Computed values

Within r2SCAN+rVV10, a surface O atom (bonded to 3 Zr; 2.8 Å below the surface's top heavy atom; one of 3 alike) of monoclinic ZrO₂(-111) hydroxylated to 4.5 bridged OH groups/nm² is found to have an O-Zr bond length (min) of 2.07 Å and a maximum O–Zr bond length of 2.21 Å.